First-principles data

We ran HSE on BaPdCuGa2 (110) (P4/nmm) (thickness t = 10.9 Å) and found that its calculated band gap Eg is 0.00 eV.
We ran HSE on ordered In0.6Ga0.4As0.8Sb0.2 (11-20) (R3m) (thickness t = 6.4 Å) and found that its calculated band gap Eg is 0.93 eV.
When the (110) surface of Rh2CoSe6 (C2/m) (10.7 Å film) is calculated with HSE, the calculated band gap Eg is 0.00 eV.
We ran HSE on the (010) surface of KRuO3 (P21/c) (8.2 Å film) and found that its calculated band gap Eg is 2.30 eV.